{"compound": "O-covered Nb(110) at a coverage of 6.5 O atoms/nm², starting from the clean surface", "system": "0.92 nm² cell", "method": "r²SCAN+rVV10", "remark": "from a provisional projection", "mean ICOHP of the intact Nb–Nb back bonds before modification, for surface Nb bonded to 2 O of the added atoms [eV]": -2.13, "mean ICOHP per intact Nb–Nb back bond in the modified surface, surface Nb carrying 2 added O [eV]": -1.62}